Calculated properties

Crystal  Space group  System  Theory  Remark  Quadrupole coupling eQVzz/h of ⁶⁷Zn [MHz]  Net spin on the atom (in its Voronoi cell) [electrons]
wurtzite ZnO  P63mc  Os on Zn's site, charge +1, spin 3/2, about Cs symmetry, nucleus: Zn with 4 O at 1.95 Å, 3.47 Å from the atom with the most spin, mean of 2 alike  DD-PBE0 on HSE06 geometries  the ground state is unsure  10.5  0.013
α-Al$_2$O$_3$  R-3c  zinc-for-aluminum substitution adjacent to a gallium-for-aluminum substitution, charge 0, spin 1/2, about C1 symmetry, nucleus: Zn with 5 O at 1.91 to 2.16 Å, part of the defect, 2.26 Å from the atom with the most spin  DD-PBE0 on HSE06 geometries  HSE06, which gave the structure, may spread the hole too far  24.4  0.043